Computed values

CrVS4 (P-6m2) by r²SCAN+rVV10 shifted to the HSE06 gap -> theoretical blueshift of the absorption onset from the bandgap 0.53 eV, photon energy at which the direct absorption coefficient reaches 10 μm⁻¹ 1.12 eV, linear absorption coefficient (direct transitions, 589 nm) 20 per μm, theoretical maximum power conversion efficiency of a 0.5 μm thick solar cell from direct absorption 10.8 %
orthorhombic Sc₂PdSi₃ (scandium palladium silicide) (Fmmm, #69) by DFT-r2SCAN -> σ_abs/V for a small spherical nanoparticle in water at λ = 400–700 nm 13 μm²/μm³, σ_abs/V for a small spherical nanoparticle in water at λ = 700–1350 nm 5.7 μm²/μm³